{"compound": "Ti transport along the coincidence interface of Mo(110) with β-Si3N4(0001)", "system": "15:2 heterointerface supercell, azimuthal angle 19.5°, misfit strain of 3.6% and 1.5% accommodated in Si3N4", "method": "RPBE", "remark": "the same calculation in r2SCAN missed its lab check; an idealized interface", "E_m of the substitutional Ti–Mo vacancy pair along [-111] [eV]": 3.13, "E_m of the substitutional Ti–Mo vacancy pair along [1-12] [eV]": 3.13, "diffusion barrier of the Ti interstitial or interstitialcy along [-111] [eV]": 3.56, "diffusion barrier of the Ti interstitial or interstitialcy along [1-12] [eV]": 3.42}